r2SCAN+rVV10 run on monoclinic Se2IBr [C2/c] finished: Vzz(Br) = 82.6 ×10²¹ V/m², Br-site field-gradient asymmetry parameter = 0.00, absolute value of the nuclear quadrupole coupling constant of bromine = 617 MHz, frequency of the uppermost Br NQR line = 308 MHz
r²SCAN run on Cs2MgFe(CN)6 [Fm-3m] finished: 2p orbital population per N atom (occupied states) = 3.8, nitrogen 2p band centre (filled states only, valence band top at zero) = -3.64 eV
r²SCAN run on orthorhombic LaMgPt [Pnma] finished: reflection dip wavelength λ_dip = 400 nm, reflectance R(λ_dip) = 37 %
r2SCAN+rVV10 run on triclinic C14H14N4O6 [P-1] finished: hole effective mass at 17 degrees from the crystallographic a direction = 9.2 m0, effective mass of holes at 14° to the c-axis = 34 m0
r²SCAN run on NbNi2P2 [P-3m1] finished: mean interband ε″ (800–2500 nm) = 19
r²SCAN run on tetragonal Pd6CuAl [P4/mmm] finished: ΔHf = -0.3 eV atom⁻¹
r2SCAN+rVV10 shifted to the HSE06 gap run on Ba2As2S5 [Pca21] finished: static refractive index n(0) = 2.56, high-frequency dielectric constant = 6.54, refractive index n (λ = 589 nm) = 2.98, birefringence Δn at long wavelengths = 0.074, Δn(589 nm) = 0.370, lowest photon energy with direct absorption coefficient α_dir ≥ 1 μm⁻¹ = 2.04 eV
r²SCAN run on tetragonal HfTaMn [I4mm] finished: imaginary dielectric function ε2 (interband only) at 0.5 eV = 53, imaginary dielectric function ε2 (interband only) at 0.75 eV = 34, imaginary dielectric function ε2 (interband only) at 1 eV = 16, imaginary dielectric function ε2 (interband only) at 1.25 eV = 15, imaginary dielectric function ε2 (interband only) at 1.5 eV = 21, imaginary dielectric function ε2 (interband only) at 2 eV = 27
r²SCAN run on tetragonal BaSc4In5 [P4/mmm] finished: electronic DOS at the Fermi energy = 0.63 per eV per atom
r²SCAN run on orthorhombic BaPtIn4 [Cmcm] finished: width of the energy range where the principal components of Re ε differ in sign = 0.00 eV, mean interband ε″ (800–2500 nm) = 47
r²SCAN run on orthorhombic NbVW14 [Cmmm] finished: DOS(EF) (with SOC) = 0.34 per eV per atom, atomization energy per atom with SOC = 7.37 eV atom⁻¹
r2SCAN+rVV10 run on monoclinic K2NaHoCl6 [P2_1/c] finished: ΔHf = -2.5 eV atom⁻¹